Calculations on RbAg2AuS2 [C2/m, No. 12] ((010) plane strained biaxially by +1.6%, remaining dimensions unchanged) with optB88-vdW (remark: doubtful: it relaxed to a cell whose proportions differ from the given one's by over 8%) yield an energy difference ΔE with respect to the unstrained lattice of 1.447 meV atom⁻¹ and an avg. in-plane stress (+ = tension) of 0.518 GPa.
With DFT (LDA), we obtain for Ca6S5Se [C2/m] (-2% uniaxial strain along [100]) an energy difference ΔE with respect to the unstrained lattice of 2.760 meV atom⁻¹ and a σ (uniaxial, tension positive) of -1.975 GPa.
With r2SCANh, we obtain for Si [Ia-3, No. 206] (ε_[001] = +1.5%, uniaxial) an energy difference ΔE with respect to the unstrained lattice of 2.259 meV atom⁻¹ and a σ (uniaxial, tension positive) of 2.795 GPa.
Calculations on stishovite (SiO2) [P4_2/mnm, No. 136] (ε_[100] = -3%, uniaxial) with PET-OMAD-S+D3(BJ) (machine-learned potential) yield an energy difference ΔE with respect to the unstrained lattice of 7.458 meV atom⁻¹ and a σ (uniaxial, tension positive) of -10.45 GPa.
With PET-OMat-S (machine-learned potential), we obtain for NiZrF6 [Fm-3m] (-1.5% biaxial strain in the (001) plane) an energy difference ΔE with respect to the unstrained lattice of 5.333 meV atom⁻¹ and an avg. in-plane stress (+ = tension) of -3.610 GPa.
Calculations on Ruddlesden-Popper Ba2ZrO4 [I4/mmm, No. 139] ((001) plane strained biaxially by -4.5%, remaining dimensions unchanged) with rigid-ion Morse (force field) yield an energy difference ΔE with respect to the unstrained lattice of 83.11 meV atom⁻¹ and an avg. in-plane stress (+ = tension) of -20.04 GPa.
Calculations on Mg2SeTe [R-3m, No. 166] (under uniaxial strain of +1% in the [1-100] direction, other dimensions fixed) with DFT-r2SCAN yield an energy difference ΔE with respect to the unstrained lattice of 0.763 meV atom⁻¹ and a σ (uniaxial, tension positive) of 1.064 GPa.
Calculations on Mg2ZnN2 [I4/mmm] (-2% uniaxial strain along [100]) with PET-OMAD-S (machine-learned potential) yield an energy difference ΔE with respect to the unstrained lattice of 3.185 meV atom⁻¹ and a σ (uniaxial, tension positive) of -4.476 GPa.
With DFT-PBEsol, we obtain for LiHgBiF6 [P3, No. 143] (ε_[0001] = +0.5%, uniaxial) an energy difference ΔE with respect to the unstrained lattice of 0.076 meV atom⁻¹ and a σ (uniaxial, tension positive) of 0.395 GPa.
With MACE-MPA-0 (machine-learned potential), we obtain for YZnSn2 [P4/nmm, No. 129] ((001)-plane biaxial strain: +1%) an energy difference ΔE with respect to the unstrained lattice of 1.631 meV atom⁻¹ and an avg. in-plane stress (+ = tension) of 1.088 GPa.
With r2SCAN+D3(BJ), we obtain for Cu4ZrS4 [I-42m] (+0.8% biaxial strain in the (110) plane) an energy difference ΔE with respect to the unstrained lattice of 1.079 meV atom⁻¹ and an avg. in-plane stress (+ = tension) of 1.188 GPa.
With PET-OMat-S (machine-learned potential), we obtain for K3HCl2 [P-3m1, No. 164] (ε_[11-20] = -0.75%, uniaxial) an energy difference ΔE with respect to the unstrained lattice of 0.094 meV atom⁻¹ and a σ (uniaxial, tension positive) of -0.139 GPa.